With OFR2, we obtain for IrRuSc2 (space group P4/mmm, #123) (in the unit cell of Sc2RuNi) (remark: doubtful) a mean density of states in a window of roughly ±0.2 eV centred on E_F of 0.370 states/eV per atom.
Calculations on B2NP (space group I-42d, #122) with SOGGA11 (remark: without LO-TO splitting) yield a maximum zone-center phonon frequency (no LO-TO splitting) of 924 cm-1.